Calculated properties

Compound; Symmetry; Theory; Remark; Highest zone-center phonon frequency [cm⁻¹]
Cu2YBa2TlO7; P4/mmm; r²SCAN; "has imaginary modes; without LO-TO splitting"; 593